Calculations on VMoN2 in P-6m2 with DFT (r2SCAN) yield a mass per unit volume of 7.803 g/cc, an average nearest-neighbor distance ⟨d$_{NN}$⟩ of 2.103 Å, a unit cell dimension a of 2.808 Å, a lattice parameter c of 5.450 Å and an average distance from the V site to its 6 nearest neighbors of 2.087 Å.